r2SCAN gives the complex formed by an oxygen-site vacancy and a zinc-on-gallium antisite in GaInO$_{4}$Zn [P2/m] (row-ordered Ga/Zn, charge state +1, at the O site coordinated by 2 Ga (1.88–2.15 Å) and 2 Zn (1.97 Å)) (remark: such values missed their lab check) an initial-state O 1s binding-energy shift from the perfect crystal (one atom 4.5 Å from the defect's centre) of 0.63 eV.
r2SCAN gives the complex formed by an oxygen interstitial and titanium on the hafnium site in monoclinic HfO$_{2}$ [P2$_{1}$/c] (net charge -2, at the O lattice position having 3 Hf atoms 2.04 to 2.14 Å away) (remark: such values missed their lab check) an initial-state O 1s binding-energy shift from the perfect crystal (one atom 0.6 Å from the defect's centre) of -1.00 eV, an initial-state O 1s binding-energy shift from the perfect crystal (one atom 2.1 Å from the defect's centre) of -0.16 eV, an initial-state O 1s binding-energy shift from the perfect crystal (one atom 2.4 Å from the defect's centre, the lower in value of 2 sorts there) of -1.23 eV, an initial-state O 1s binding-energy shift from the perfect crystal (one atom 2.4 Å from the defect's centre, the higher in value of 2 sorts there) of -0.30 eV, an initial-state O 1s binding-energy shift from the perfect crystal (one atom 3.2 Å from the defect's centre) of -0.28 eV and an initial-state O 1s binding-energy shift from the perfect crystal (one atom 3.7 Å from the defect's centre) of -0.51 eV.
r2SCAN predicts that the complex formed by phosphorus on the silicon site and germanium on the silicon site in alpha-quartz O$_{2}$Si (net charge +1 e) (remark: such values missed their lab check) has an initial-state O 1s binding-energy shift from the perfect crystal (one atom 0.6 Å from the defect's centre) of 2.45 eV, an initial-state O 1s binding-energy shift from the perfect crystal (one atom 2.2 Å from the defect's centre) of 2.39 eV, an initial-state O 1s binding-energy shift from the perfect crystal (one atom 2.3 Å from the defect's centre) of 1.23 eV, an initial-state O 1s binding-energy shift from the perfect crystal (one atom 2.6 Å from the defect's centre) of 2.38 eV, an initial-state O 1s binding-energy shift from the perfect crystal (one atom 2.7 Å from the defect's centre, the lower in value of 2 sorts there) of 1.18 eV and an initial-state O 1s binding-energy shift from the perfect crystal (one atom 2.7 Å from the defect's centre, the higher in value of 2 sorts there) of 2.36 eV.
r2SCAN predicts that fluorine on the oxygen site in sapphire (Al$_{2}$O$_{3}$) (net charge +1 e) (remark: such values missed their lab check) has an initial-state O 1s binding-energy shift from the perfect crystal (mean over 2 atoms 2.6 Å from the defect's centre, the 3rd highest in value of 3 sorts there) of 0.48 eV, an initial-state O 1s binding-energy shift from the perfect crystal (mean over 2 atoms 2.6 Å from the defect's centre, the 2nd highest in value of 3 sorts there) of 0.61 eV, an initial-state O 1s binding-energy shift from the perfect crystal (mean over 2 atoms 2.6 Å from the defect's centre, the highest in value of 3 sorts there) of 0.68 eV, an initial-state O 1s binding-energy shift from the perfect crystal (mean over 2 atoms 2.7 Å from the defect's centre) of 0.51 eV and an initial-state O 1s binding-energy shift from the perfect crystal (mean over 3 atoms 2.8 Å from the defect's centre) of 0.43 eV.